DFT results

Within r2SCAN meta-GGA, Si3C (R3m) (at 15 GPa) is found to have a volume of 13.0 Å³/atom.

WSSe (P-6m2) (+1.6% biaxial strain in the (0001) plane) was studied in PBE+D3(BJ), where its lattice constant a equals 3.264 Å, its lattice constant c equals 24.75 Å, its density equals 8.573 g/cm³, its mean distance to the nearest neighbour equals 2.472 Å, its shortest distance from Se to its first shell of neighbours equals 2.531 Å and its longest distance from Se to its first shell of neighbours equals 2.538 Å.

GaAlNSb (R3m) was studied in DFT-LDA, where its formation energy equals -0.08 eV/atom.

tetragonal tungstia (P4/ncc) (at 8 GPa) was studied in r2SCAN meta-GGA, where its lowest optical phonon at the zone centre (negative if imaginary) equals -90.22 cm⁻¹.